- CuInSn (P4/nmm), (100) surface, 4.5 Å film: GGA-PBEsol work function Φ 4.2 eV